Calculated properties

Task: estimate the r²SCAN result for Ba3Ag3Au2 (041) (space group Cmcm, no. 63) (remark: perhaps lowered by a distortion).
Answer: surface energy 0.52 J/m2

Task: estimate the an independent-particle absorption spectrum (r2SCAN, shifted to HSE06's gap) result for HgZn2Se3 (space group Cc, no. 9).
Answer: photon energy at which absorption reaches 1 per μm 1.47 eV, long-wave birefringence by independent particles 0.040, spread of the onset of absorption between polarisations 0.03 eV, long-wave refractive index by independent particles 2.68, electronic permittivity by independent particles 7.19 and limiting solar efficiency of a film 50 nm thick 13.1 %